Simulation summary

Calculations on orthorhombic PdGe(011) grown on orthorhombic Sr<sub>2</sub>PdO<sub>3</sub>(001) with r2SCAN+rVV10 (remark: this method failed a lab check: work of separation) yield a work of separation of 1.11 J/m².
With DFT (r2SCAN), we obtain for HfGa3 on Ge(110) an interface energy of 0.91 J/m².